rev-vdW-DF2 gives H₂* on Al/Ni-terminated NiAl(110) precovered with 7.5 Cl*/nm² (slab cell with a surface area of 0.94 nm²) a d(H_ads–Ni_surf), shortest of 1.60 angstrom and a H–H bond distance in the adsorbate of 0.88 angstrom.